## the reaction Cu(CH3N(CH3)CH2C(CH3)O)(dmap)* → Cu(dmap)* + CH3N(CH3)CH2C(CH3)O* on Al-terminated θ-CuAl2(001), dmap: 1-dimethylamino-2-propoxide
r2SCAN+rVV10//rev-vdW-DF2 results
remark: the same calculation in rev-vdW-DF2 missed its lab check; a bond is so stretched that an adsorbate may be little more than its pieces; an earlier saddle may be higher
reaction barrier measured from the adsorbed reactant: 0.29 eV